Calculated properties

Task: estimate the r2SCAN+rVV10 result for tetragonal SnZnCuAgTe4 (I-4).
Answer: energy of formation -0.24 eV/atom

Q: What does DFT-r2SCAN give for orthorhombic Sn15CuPt16Mg32 (Fmm2)?
A: The energy of formation is -0.60 eV/atom.

Q: What does DFT-r2SCAN give for Ti2Cr2C3 (C2/m)?
A: The energy of formation is -0.54 eV/atom.

Task: estimate the DFT-r2SCAN result for trigonal Ho2TeS2 (P-3m1).
Answer: energy of formation -2.14 eV/atom